Computed values

Q: What does DFT-PBEsol give for a (010) film of CaAuZn2 (about 10 Å thick (on the ordered crystal's own axes), with Sr for the outermost Ca)?
A: The density of states within about 0.2 eV of the Fermi level is 0.618 states/eV per atom.

Task: estimate the HSE03 result for orthorhombic NaO<sub>3</sub> (Imm2, No. 44).
Answer: density of states within about 0.2 eV of the Fermi level 0.253 states/eV per atom and mean Fermi velocity 2.963 10⁵ m/s

Task: estimate the DFT-r2SCAN result for rhombohedral BaNiGa<sub>2</sub> (R-3m, No. 166).
Answer: density of states within about 0.2 eV of the Fermi level 0.725 states/eV per atom and mean Fermi velocity 4.477 10⁵ m/s

Task: estimate the DFT (LDA) result for tetragonal CeTeCl (P4/nmm, No. 129).
Answer: density of states within about 0.2 eV of the Fermi level 3.885 states/eV per atom, spin polarisation near the Fermi level 98.27 % and largest spin moment on one atom 0.953 μB

Task: estimate the MGGAC result for the (001) surface of monoclinic IrBi2 (C2/m) (17.5 Å thick).
Answer: density of states within about 0.2 eV of the Fermi level 0.500 states/eV per atom

Q: What does DFT-PBEsol give for Tl2CrF6 (P-3m1)?
A: The density of states within about 0.2 eV of the Fermi level is 0.774 states/eV per atom, the spin polarisation near the Fermi level is 100 %, the shear modulus (Hill average) is 8.39 GPa, the Young's modulus (Hill average) is 22.94 GPa, the elastic constant C11 is 49.96 GPa and the elastic constant C12 is 29.11 GPa.

Q: What does DFT-r2SCAN give for hexagonal YCuZn (P-62m, No. 189)?
A: The density of states within about 0.2 eV of the Fermi level is 0.648 states/eV per atom.

Q: What does TASK give for the (010) surface of Hf6CN5 (Cmmm) (13.6 Å film)?
A: The density of states within about 0.2 eV of the Fermi level is 0.229 states/eV per atom.

Q: What does DFT-r2SCAN give for the (100) facet of tetragonal Ni<sub>3</sub>Si (I4/mmm, No. 139) (film 7.0 angstroms in thickness)?
A: The density of states within about 0.2 eV of the Fermi level is 1.030 states/eV per atom.

Q: What does optPBE-vdW give for tetragonal Zr<sub>2</sub>MoGe<sub>2</sub> (P4/mbm, No. 127)?
A: The density of states within about 0.2 eV of the Fermi level is 0.348 states/eV per atom.

Task: estimate the DFT-r2SCAN result for the (10-11) facet of rhombohedral AuCu<sub>2</sub>Sn<sub>4</sub> (R-3m, No. 166) (film 11.2 angstroms in thickness).
Answer: density of states within about 0.2 eV of the Fermi level 0.406 states/eV per atom

Task: estimate the DFT-PBEsol result for the (10-10) facet of rhombohedral Au<sub>5</sub>Sn (R32, No. 155) (film 5.9 angstroms in thickness).
Answer: density of states within about 0.2 eV of the Fermi level 0.333 states/eV per atom